First-principles data

the Σ51 (117)[1-10] symmetric tilt grain boundary in bcc W was studied in r2SCAN, where its minimum W–W separation equals 2.60 angstrom.